First-principles data

Q: What does r2SCAN+rVV10 give for the band of the bend of OH bonded to Hf and Si (mixed with the Si-O stretch of OH bonded to Si; bend of OH bonded to Si; the higher in wavenumber of 2 such; 2 modes per cell) at the reacting site before the step Hf-O-H* + AlMe3 → Hf-O-AlMe2* + CH4 (earlier: HfCl4 binds at O-H and loses Cl as HCl, then H2O replaces the grafted group's Cl with OH, releasing HCl (three times)) on α-cristobalite SiO₂(101) slab bearing 4.9 single silanols (≡Si-OH) per square nanometer of surface (1.6 nm² surface cell) (remark: such values missed their lab check in r2SCAN+rVV10)?
A: The harmonic freq. (intensity-weighted avg.) is 1005 1/cm.

Q: What does DFT-r2SCAN give for B on Ga's site next to Sn on Ga's site in wurtzite GaN [P63mc] (charge +1, C1 symmetry, local vibrational mode: the 5th highest of 7, in a phonon gap) (remark: its lab check passed, but had no case like this)?
A: The harmonic frequency is 466 1/cm and the harmonic vibrational frequency with the defect's ¹¹B replaced by ¹⁰B is 471 1/cm.

Task: estimate the r2SCAN+rVV10 result for the band of the skeletal bend at Mo bonded to five F and two O (mixed with the skeletal bend at Hf bonded to F and six O; the higher in wavenumber of 2 such; one mode per cell) at the reacting site after the step O-H* + MoF6 → O-MoF5* + HF on OH-covered monoclinic HfO₂(1̄11) (2.3 terminal OH nm⁻², 2.3 bridging OH nm⁻²) (1.3 nm² surface cell) (remark: such values missed their lab check in r2SCAN+rVV10; other bonds also changed, which the equation doesn't show; the product may have lower forms; less sure, as it couples to atoms that were held).
Answer: harmonic vibrational frequency 370 1/cm and harmonic wavenumber with deuterium substituted for hydrogen 371 1/cm

Q: What does rev-vdW-DF2 give for the band of the umbrella of CH3 bonded to C (mixed with the bend of CH bonded to two C and O; 2 modes per cell) at the reacting site after the step O-AlMe(OiPr)* + H2O → O-Al(OH)(OiPr)* + CH4 (earlier: AlMe2(OiPr) monomer binds at O-H and loses Me as CH4) on amorphous InGaZnO₄ with a surface OH density of 6.9 nm⁻² (1.2 nm² surface cell) (remark: such values missed their lab check in r2SCAN+rVV10; one small patch, and a learned potential made the glass; the product may have lower forms)?
A: The harmonic freq. (intensity-weighted avg.) is 1357 1/cm.

Q: What does r2SCAN+rVV10 give for the band of the N-H stretch of weakly hydrogen-bonded NH bonded to Ru and Si (one mode per cell) at the reacting site after the step N-H* + Ru(EtCp)(dmpd) → N-Ru(EtCp)* + Hdmpd (dmpd = 2,4-dimethylpentadienyl) on β-Si3N4(0001) with 6.0 NH2 and 6.0 NH per nm² (1.5 nm² cell) (remark: such values missed their lab check in r2SCAN+rVV10; the product may have lower forms)?
A: The harmonic vibrational frequency is 3527 1/cm and the harmonic wavenumber with deuterium substituted for hydrogen is 2581 1/cm.

Task: estimate the r2SCAN+rVV10 result for the band of the Ge-H stretch of GeH bonded to Ge and two Si (one mode per cell) at the reacting site after the step Ge2H6(g) → Ge2H5* + H* (at the two atoms of one dimer (bare Ge and bare Ge)) on (2×1) Si(001) with H termination everywhere else (2.4 nm² surface cell) (remark: the product may have lower forms).
Answer: harmonic vibrational frequency 2069 1/cm, anharmonic wavenumber estimated from a Morse potential 1988 1/cm and harmonic wavenumber with deuterium substituted for hydrogen 1473 1/cm